{"formula": "antifluorite Rb2O", "sg": "Fm-3m", "case": "at 300 K", "xc": "r2SCAN+rVV10", "50% thermal conductivity accumulation frequency [cm^-1]": 56, "90% thermal conductivity accumulation frequency [cm^-1]": 108}